First-principles data

At the rev-vdW-DF2 level, the reaction RuO4* → RuO3* + O* on Ru(0001) precovered with 5.9 CO per nm² (1.02 nm² cell) (remark: this method missed its lab check on clean surfaces' barriers; the clean surface's value is doubtful) shows a ΔE_TS relative to the clean surface (gas-phase reference for both) of 0.55 eV.

At the optB88-vdW//rev-vdW-DF2 level, the dissociation of adsorbed N2H4 into 2 adsorbed NH2 on Rh(111) at an acac precoverage of 1.9 nm⁻² (1.57 nm² cell, acac: acetylacetonate) (remark: the same calculation in rev-vdW-DF2 missed its lab check on clean surfaces' barriers; the clean surface's cell may differ in width) shows a ΔE_TS relative to the clean surface (gas-phase reference for both) of -0.18 eV.

According to r2SCAN+rVV10//rev-vdW-DF2, the reaction MoH2Cp2* → MoH2(Cp)* + (Cp)* on Mo(110) precovered with 4.6 NH per nm² (1.75 nm² cell) (remark: the same calculation in rev-vdW-DF2 missed its lab check on clean surfaces' barriers; the clean surface was searched harder than the layer; the clean surface's value is doubtful) has a ΔE_TS relative to the clean surface (gas-phase reference for both) of 0.82 eV.

According to RPBE//rev-vdW-DF2, the reaction AlH3(N(CH3)3)* → AlH3* + N(CH3)3* on Al-terminated θ-CuAl2(001) precovered with 2.2 acac per nm² (1.83 nm² cell, acac: acetylacetonate) (remark: the layer has a lower arrangement that the search missed; the surface itself rearranges; the layer rearranges into a higher form than its reference, and a lower one may exist; only an estimate, as no saddle converged; the clean surface's cell may differ in width) has a ΔE_TS relative to the clean surface (gas-phase reference for both) of 1.24 eV.

At the r2SCAN+rVV10//rev-vdW-DF2 level, the reaction Ir(acac)(CO)2* → Ir(CH3C(O)CC(CH3)O)(CO)2* + H* on Ir(111) precovered with 5.6 CO per nm² (1.61 nm² cell, acac: acetylacetonate) (remark: the same calculation in rev-vdW-DF2 missed its lab check on clean surfaces' barriers; the clean surface's cell may differ in width) shows a ΔE_TS relative to the clean surface (gas-phase reference for both) of 0.94 eV.

According to r2SCAN+rVV10//rev-vdW-DF2, the elementary step MoO2* → MoO* + O* on Si-terminated MoSi2(112) (tetragonal phase) at an initial O* coverage of 12.1 nm⁻² (surface cell area 1.24 nm²) (remark: the same calculation in rev-vdW-DF2 missed its lab check on clean surfaces' barriers; the layer has a lower arrangement that the search missed; the surface itself rearranges; the layer rearranges into a higher form than its reference, and a lower one may exist; may include a further rebuilding of the surface; the clean surface was searched harder than the layer) has a ΔE_TS relative to the clean surface (gas-phase reference for both) of 1.14 eV.

According to r2SCAN+rVV10//rev-vdW-DF2, the reaction Ni(CO)4* → Ni(CO)3* + CO* on Al/Ni-terminated NiAl(110) precovered with 22.4 Ni per nm² (0.94 nm² cell) (remark: the same calculation in rev-vdW-DF2 missed its lab check on clean surfaces' barriers; may include the slab's own magnetism; it binds differently on the clean surface) has a ΔE_TS relative to the clean surface (gas-phase reference for both) of -2.37 eV.

According to rev-vdW-DF2, the reaction SiH2Cl2* → SiHCl2* + H* on Si-terminated CoSi2(111) precovered with 5.4 SiCl per nm² (surface cell area 1.12 nm²) (remark: this method missed its lab check on clean surfaces' barriers; the clean surface's value is doubtful) has a ΔE_TS relative to the clean surface (gas-phase reference for both) of 0.25 eV.